Crystal & Space group & Method & Remark & Hole effective mass mh* harmonically averaged over directions [mₑ] \\
\hline
Ca2ThS4 & Cmmm & r2SCAN & doubtful & 1.389 \\